PBEsol predicts that trigonal In3Al3P2As4 (P3m1) (ε_biax = +0.75% in the (0001) plane) has a hole effective mass mh* harmonically averaged over directions of 0.138 mₑ, an E_strain of 1.158 meV/atom and an avg. in-plane stress (+ = tension) of 1.018 GPa. rVV10 gives monoclinic C6H6INO (P21) a hole effective mass mh* harmonically averaged over directions of 1.569 mₑ. r2SCAN predicts that tetragonal Al7NSb6 (I-4m2) has a hole effective mass mh* harmonically averaged over directions of 0.225 mₑ. As measured, unstrained SnS (orthorhombic, Pnma) has a hole mass of 0.95 m_e (density-of-states). mBJ gives β-SnS (Cmcm) (-1% biaxial strain in the (010) plane) a hole effective mass mh* harmonically averaged over directions of 0.157 mₑ. LDA predicts that layered hexagonal MgMoN2 (ε_biax = +1.5% in the (0001) plane) has a hole effective mass mh* harmonically averaged over directions of 0.390 mₑ. EV93 gives trigonal Al6Se5S (P3m1) (ε_biax = +1.5% in the (0001) plane) a hole effective mass mh* harmonically averaged over directions of 0.668 mₑ. PBEsol gives KBi2NbS6 (C2/m) a hole effective mass mh* harmonically averaged over directions of 0.822 mₑ. PBEsol predicts that monoclinic Rb2SrCaAsP (Pm) (+1.5% [100] uniaxial strain) has a hole effective mass mh* harmonically averaged over directions of 1.014 mₑ, an E_strain of 0.588 meV/atom and a σ (uniaxial, tension positive) of 0.386 GPa. PBEsol predicts that tetragonal Be2SnSiP4 (I-4) has a hole effective mass mh* harmonically averaged over directions of 0.258 mₑ. r2SCAN gives Mg2Cd5Te7 (R3m) a hole effective mass mh* harmonically averaged over directions of 0.306 mₑ. TM gives monoclinic YbYO4 (Cm) (remark: doubtful) a hole effective mass mh* harmonically averaged over directions of 1.978 mₑ. GFN1-xTB (tight binding) gives tetragonal ScB4As5 (I-4) a hole effective mass mh* harmonically averaged over directions of 0.392 mₑ, an arithmetic mean of the Voigt and Reuss shear moduli of 32.02 GPa, a VRH-averaged elastic modulus E of 89.41 GPa, an elastic constant C11 of 164.1 GPa and an elastic constant C12 of 133.4 GPa. OFR2 predicts that orthorhombic Mg2Cd2SSe2Te (Amm2) has a hole effective mass mh* harmonically averaged over directions of 0.389 mₑ. LDA gives a two-dimensional crystal of InSiTe3 (in-plane strain: -1.5%, biaxial) (remark: doubtful) a hole effective mass mh* harmonically averaged over directions of 0.246 mₑ. r2SCAN predicts that triclinic BiNbO4 (P-1) (ε_biax = +1% in the (010) plane) has a hole effective mass mh* harmonically averaged over directions of 1.490 mₑ, an E_strain of 1.216 meV/atom and an avg. in-plane stress (+ = tension) of 1.754 GPa. r2SCAN predicts that rhombohedral NaLiGeTeO6 (R3) (remark: doubtful) has a hole effective mass mh* harmonically averaged over directions of 4.813 mₑ.